First-principles data

We ran HSE06-D3(BJ)//r²SCAN+rVV10 on the etch step (*Ge)2(*GeH)GeH + HCl(g) → (*Ge)(*GeH)GeHCl + *GeH (HCl breaking the Ge-Ge back bond) on dimerized Ge(100)-(2×1) with one terminal Ge-H bond per dimer atom (A_cell = 1.28 nm²) (remark: not checked against measurements) and found that its adsorption energy before reaction (negative if bound) is -0.25 eV and its reaction energy (from the separated reactants to the product) is 0.17 eV.
When polar orthorhombic Hf0.5Zr0.5O2 with Ce substituting for 6.25% of the cations (ε_biax = -1%, (111) film, one Hf15Zr15Ce2O64 SQS, monodomain, axes: 1 long, 3 along P (P = 0 in fluorite)) is calculated with PBEsol (remark: not checked against measurements), the elastic constant C44 is 84 GPa, the elastic constant C55 is 87 GPa and the elastic constant C66 is 124 GPa.
When the tungsten carbide WC in P-6m2, no. 187 (WC structure, under uniaxial tensile stress along [2-1-10]) is calculated with r2SCAN, the true tensile stress (at 1% tensile strain) is 6.21 GPa, the true tensile stress (at 2.5% tensile strain) is 14.8 GPa, the true tensile stress (at 5% tensile strain) is 27.1 GPa, the true tensile stress (at 7.5% tensile strain) is 38.0 GPa, the true tensile stress (at 10% tensile strain) is 47.0 GPa and the true tensile stress (at 12.5% tensile strain) is 54.0 GPa.
When a single Ag adatom at an A step (with a square microfacet) of Co(0001) is calculated with transition-state theory on RPBE (remark: the same calculation in r2SCAN+rVV10 missed its lab check on barriers), the rate per path of descending the step by a hop (25 °C) is 370000 s⁻¹, the rate per path of descending the step by a hop (100 °C) is 7.2e+06 s⁻¹, the rate per path of descending the step by a hop (250 °C) is 2.1e+08 s⁻¹ and the rate per path of descending the step by a hop (400 °C) is 1.4e+09 s⁻¹.
We ran transition-state theory on r²SCAN+rVV10 with RPBE's prefactor on a single Ti adatom at an A step (with a square microfacet) of Ni(111) (remark: this method missed its lab check on barriers) and found that its rate per path of hopping along the step's foot (25 °C) is 2.1e+08 s⁻¹, its rate per path of hopping along the step's foot (100 °C) is 1.5e+09 s⁻¹, its rate per path of hopping along the step's foot (250 °C) is 1.4e+10 s⁻¹ and its rate per path of hopping along the step's foot (400 °C) is 4.9e+10 s⁻¹.
We ran rev-vdW-DF2//r²SCAN+rVV10 on TiI4 adsorbed on silicon (100)-(2×1) terminated with one Cl per dimer atom (coverage 0.85 per nm², reacted: split into TiClI3 (with Cl from the surface, unbound) and I (on Si), 1 I-Ti bond opened) (remark: not checked against measurements; other products may be lower) and found that its reactive adsorption energy from the gas (negative if exothermic) is -0.51 eV.
We ran r2SCAN on polar orthorhombic (Pca21) HfO2 with Ti on 6.25% of the cation sites ((001) film at +1% biaxial strain, one quasi-random Hf30Ti2O64 cell, single domain, axis 1 the long one and 3 along the polarization as counted from fluorite) (remark: not checked against measurements) and found that its piezoelectric constant e33 is -1.93 C/m², its piezoelectric constant e31 is -3.50 C/m², its piezoelectric constant e32 is -2.08 C/m², its piezoelectric constant e15 is -0.66 C/m² and its piezoelectric constant e24 is 0.48 C/m².
We ran LAK + Landauer transport on H_i at the Σ5 (310)[001] STGB in RuAl (CsCl type) (solute coverage of 1.18 nm⁻²) (remark: the same calculation in r2SCAN missed its lab check on pure metals' clean boundaries) and found that its specific resistance added to the clean boundary's is -0.22 fΩ m², its specific resistance is 2.34 fΩ m², its mean electron reflection probability is 75.3 % and its Landauer conductance per area is 0.3215 ×10¹⁵ S/m².
When wurtzite GaN alloyed with B at 8.33% of the cation sites ((0001) film, 0% epitaxial strain, one Ga44B4N48 SQS supercell) is calculated with r²SCAN+rVV10 (remark: not checked against measurements), the lattice constant a is 3.125 Å and the lattice constant c is 5.093 Å.
When an F atom (bonded to 3 Ru of the surface; one of 2 alike) of the adsorbed product of the step WF5* → WF4* + F* (earlier: WF6 dissociates at its bond to F) on uncovered (0001) face of ruthenium (at a coverage of 0.99/nm²) is calculated with r²SCAN ΔSCF on r²SCAN+rVV10 geometries (remark: its lab check passed, but had no case like this; the product may have lower forms), the core-level F 1s binding energy (from the Fermi level, calibrated to one measured line) is 683.12 eV.
When the gas-phase ion-pair formation e⁻ + VOF → VO⁺ + F⁻ + e⁻ is calculated with PBE0-D3(BJ)//ωB97X-D3(BJ) (remark: not checked against measurements), the thermochemical threshold energy at 0 K is 9.71 eV.
We ran r²SCAN + Boltzmann transport with a constant mean free path on MoSi2-type Au2Al in I4/mmm (r2SCAN structure) (remark: this method missed its lab check; the lattice has imaginary phonons at 295 K in one or more functionals) and found that its ordinary weak-field Hall coefficient at 295 K (negative if electron-like) (field along a) is 1.83 ×10⁻¹⁰ m³/C, its ordinary weak-field Hall coefficient at 295 K (negative if electron-like) (field along c) is 1.60 ×10⁻¹⁰ m³/C and its ordinary weak-field Hall coefficient at 295 K (negative if electron-like) (averaged over directions) is 1.75 ×10⁻¹⁰ m³/C.
We ran DD-PBE0 on HSE06 geometries on a defect pair of a vacancy on the Ga sublattice and Ge at the Ga position in gallium nitride GaN (charge 0, spin 1, about C1 symmetry, nucleus: Ga with 4 N at 1.92 to 1.95 Å, 1.93 Å from the atom with the most spin) and found that its quadrupole coupling eQVzz/h of ⁶⁹Ga is -11.9 MHz and its net spin on the atom (in its Voronoi cell) is -0.002 electrons.
We ran harmonic transition-state theory on r²SCAN+rVV10//rev-vdW-DF2 on the reaction Ta(N(CH3)2)3(NH)* + H* → Ta(N(CH3)2)2(NH)* + HN(CH3)2* on N-terminated ε-TaN(10-11) (remark: the same calculation in rev-vdW-DF2 missed its lab check on barriers; the saddle is only one stage's, and another may be higher; a much lower path may exist; DFT didn't follow the whole path) and found that its log10 of the forward rate constant in s⁻¹ (200 °C, per site at unit coverages) is -9.1, its log10 of the forward rate constant in s⁻¹ (300 °C, per site at unit coverages) is -5.2, its log10 of the forward rate constant in s⁻¹ (400 °C, per site at unit coverages) is -2.5 and its log10 of the backward rate constant in s⁻¹ (300 °C, per site at unit coverages) is -6.0.
When S substituting for Co at the coincidence interface of B20 CoSi(001) with Ta-terminated WC-type TaN(0001) (A = 1.54 nm² per solute, coincidence lattice of 8:21 surface meshes, azimuthal rotation 0°, TaN strained by -0.5% and -1.5%) is calculated with RPBE (remark: the same calculation in r2SCAN missed its lab check; an idealized interface, with no sites tried inside the TaN; the interface was relaxed in a higher electronic state; a lower, rearranged form on a fracture surface isn't counted; the host has moments that may be an artifact; the conductor would break within itself first), the Rice-Wang change in the work of separation per solute atom (negative if embrittling) (solute on the CoSi fracture surface) is -2.02 eV.
When Zn and Ge co-doped wurtzite AlN (25% and 25% of cation sites, respectively) (zero stress, one Al24Zn12Ge12N48 special quasirandom structure (SQS)) is calculated with r²SCAN+rVV10 (remark: not checked against measurements), the lattice constant a is 3.143 Å and the lattice constant c is 5.094 Å.
We ran HSE06-D3//r²SCAN+rVV10 on a freestanding WSe2 monolayer with adsorbed PH3 (molecular adsorption, coverage 0.66 nm⁻²) (remark: not checked against measurements) and found that its adsorption energy (negative if bound) is -0.31 eV.
When polar orthorhombic ZrO2 with Ge substituting for 6.25% of the cations (-2% biaxial strain relative to the polar phase's (111) plane, lowest-energy orientation for this phase, one Zr30Ge2O64 SQS cell) is calculated with PBEsol (remark: not checked against measurements), the shortest edge of the pseudocubic cell is 5.000 Å, the middle edge of the pseudocubic cell is 5.021 Å and the longest edge of the pseudocubic cell is 5.248 Å.
We ran ωB97X-D3(BJ) on gaseous CH2F⁻ (singlet, anion of: fluoromethyl radical) and found that its C-H distance (center to ligand) is 1.114 Å, its C-F distance is 1.500 Å, its F-C-H angle is 102 degrees and its H-C-H angle is 104 degrees.
We ran ωB97M-V//r²SCAN+rVV10 on the reaction O-SiH2(NEt2)* → O-SiH2(NHEt)* + CH2=CH2 (alkene elimination; following O-H* + SiH2(NEt2)2 → O-SiH2(NEt2)* + HNEt2; the grafted Si is bonded to one O of the surface) on α-cristobalite SiO2(101) with 4.9 single Si-OH groups per nm² (in-plane supercell area 1.63 nm²) (remark: not checked against measurements) and found that its reaction energy (to the separated products) is 0.83 eV, its reaction energy (to the adsorbed products, before desorption) is 0.80 eV and its desorption energy of the gaseous product is 0.03 eV.
We ran r²SCAN + Boltzmann transport with a constant mean free path on the yttrium telluride YTe2 in P4/nmm, no. 129 (r²SCAN geometry) (remark: not checked against measurements; without dispersion, so weakly bound layers or chains may lie too far apart) and found that its transverse orbital magnetoresistance Δρ/ρ (averaged over three axes, with field times mean free path at 100 T nm) is 1.3 %, its transverse orbital magnetoresistance Δρ/ρ (averaged over three axes, with field times mean free path at 1000 T nm) is 61 %, its longitudinal orbital magnetoresistance Δρ/ρ (averaged over three axes, with field times mean free path at 100 T nm) is 0.15 % and its longitudinal orbital magnetoresistance Δρ/ρ (averaged over three axes, with field times mean free path at 1000 T nm) is 3.1 %.
We ran binary-encounter-Bethe (BEB) theory on Hartree-Fock orbitals with an ωB97M-V threshold on gaseous AlMe2(iPr) (name: isopropyldimethylaluminium) (remark: not checked against measurements) and found that its peak total electron-impact ionization cross section is 17.5 Å² and its electron energy at the peak of the ionization cross section is 70 eV.
We ran DD-PBE0 on HSE06 geometries on La at the Hf position in monoclinic HfO2 in P2_1/c, no. 14 (charge 0, spin 1/2, about C1 symmetry, nucleus: Hf with 7 O at 2.00 to 2.30 Å, 2.1 Å from the atom with the most spin) (remark: the isotropic part lacks core polarization) and found that its isotropic ¹⁷⁷Hf hyperfine coupling a is -22.7 MHz and its axial ¹⁷⁷Hf hyperfine coupling b (A∥ = a + 2b) is -1.09 MHz.
We ran LDA on polar orthorhombic HfO2 (space group 29) with cation-site Al at 12.5% and compensating O vacancies on 3.12% of the O sublattice (ε_biax = -2%, (001) film, one Hf28Al4O62 SQS, monodomain, axes: 1 long, 3 along P (P = 0 in fluorite)) (remark: not checked against measurements; a more distorted form of the stress-free polar phase is lower) and found that its piezoelectric constant d33,f of a clamped film (along its normal) is -5.04 pm/V.